Computed values

[LDA] cadmium scandium aluminum oxide (Cd4ScAlO7) in No. 194 (remark: doubtful: it includes the strain energy of another functional's geometry): heat of formation = -2.04 eV atom⁻¹
[PBEsol] ordered MgSn0.5Si0.5N2 in No. 82, +2% uniaxial strain parallel to [001]: lattice parameter along the a axis = 4.674 Å, length of lattice vector c = 8.974 Å, density = 4.259 g cm⁻³, mean nearest-neighbor separation = 1.887 Å, smallest first-neighbour distance of magnesium = 2.076 Å, largest Mg–ligand distance in the first coordination shell = 2.112 Å
[TPSS] LiAsO2 in No. 129: conduction-band effective mass = 0.27 m_0
[SevenNet-0 (machine-learned potential)] CePtNi3Pd intermetallic in No. 74: incompressibility = 152 GPa
[MACE-MPA-0 (machine-learned potential)] ordered GaP0.5As0.375Sb0.125 in No. 156: heat of formation = -0.34 eV atom⁻¹
[TM] ordered Mo0.5W0.5Ge2 in No. 65, under 12 GPa pressure: near-Fermi-level density of states (DOS, window half-width ≈ 0.2 eV) = 0.179 states/eV per atom
[PBEsol] Ca4BiSe2Cl in No. 139 (remark: doubtful): direction-averaged hole mass m_h (harmonic mean) = 0.350 m_0
[PBEsol] Sc2TiIn in P4/mmm, on the lattice of Sc2ZrIn: near-Fermi-level density of states (DOS, window half-width ≈ 0.2 eV) = 1.232 states/eV per atom, mean Fermi velocity ⟨v_F⟩ = 2.651 10⁵ m/s, G_Hill = 35.35 GPa, Young's modulus (Voigt–Reuss–Hill average) = 88.63 GPa, C11 = 108.1 GPa, C12 = 17.59 GPa
[r2SCAN] Y3PdZn2 intermetallic in No. 123, +1.2% uniaxial strain parallel to [001]: near-Fermi-level density of states (DOS, window half-width ≈ 0.2 eV) = 0.640 states/eV per atom, strain energy = 0.692 meV/atom, uniaxial stress (+ tensile, − compressive) = 0.928 GPa
[PET-OMat-S (machine-learned potential)] RuCoNi2 intermetallic in No. 44, +1.5% uniaxial strain parallel to [001]: strain energy = 1.905 meV/atom, uniaxial stress (+ tensile, − compressive) = 3.481 GPa
[r2SCAN-L] CsCd4Bi3 intermetallic in No. 123: mean atomic volume = 34.4 Å^3/atom
[r2SCAN] Pd2AgCu2In in P-6m2, at 16 GPa: mean atomic volume = 13.9 Å^3/atom